Simulation summary

Within r2SCAN+rVV10, C8H9NO4S (space group P-1) is found to have a magnitude of CQ(S) of 9.55 MHz and a max. NQR freq. (S) of 4.83 MHz.
Within r2SCAN, Zn2Cu3Ni3B (space group P-62m) is found to have a magnitude of CQ(Cu) of 9.07 MHz, a max. NQR freq. (Cu) of 4.53 MHz, a principal component of the electric field gradient at the zinc site of 4.03 ×10²¹ V/m², a quadrupole asymmetry parameter for zinc of 0.00, a magnitude of CQ(Zn) of 11.9 MHz and a max. NQR freq. (Zn) of 3.56 MHz.
HfLa3Sb5 (space group P63/mcm) was studied in r2SCAN+rVV10, where its magnitude of CQ(Hf) equals 1317 MHz and its max. NQR freq. (Hf) equals 282 MHz.
Rh2CoCr (space group Pmmm) was studied in r2SCAN, where its magnitude of CQ(Co) equals 13.4 MHz, its max. NQR freq. (Co) equals 2.85 MHz, its principal component of the electric field gradient at the rhodium site equals 2.66 ×10²¹ V/m² and its quadrupole asymmetry parameter for rhodium equals 0.37.
Within r2SCAN+rVV10, InNbTe2 (space group P-6m2) is found to have a magnitude of CQ(Nb) of 42.6 MHz, a max. NQR freq. (Nb) of 7.09 MHz, a principal component of the electric field gradient at the tellurium site of -1.54 ×10²¹ V/m² and a quadrupole asymmetry parameter for tellurium of 0.00.
Within r2SCAN, In2ZrLa (space group P4/mmm) is found to have a magnitude of CQ(Zr) of 20.1 MHz, a max. NQR freq. (Zr) of 6.02 MHz, a principal component of the electric field gradient at the indium site of -12.7 ×10²¹ V/m², a quadrupole asymmetry parameter for indium of 0.00, a magnitude of CQ(In) of 238 MHz and a max. NQR freq. (In) of 39.6 MHz.
AlMgLa2 (space group Imm2) was studied in r2SCAN, where its magnitude of CQ(Al) equals 5.09 MHz and its max. NQR freq. (Al) equals 1.40 MHz.
K2ZnSn (space group Cmcm) was studied in r2SCAN, where its magnitude of CQ(Zn) equals 37.9 MHz, its max. NQR freq. (Zn) equals 11.2 MHz, its principal component of the electric field gradient at the tin site equals 1.75 ×10²¹ V/m² and its quadrupole asymmetry parameter for tin equals 0.97.